At the PBEsol level, Sr3CaSn2O8 (Pm, no. 6) shows a static k value of 12.7.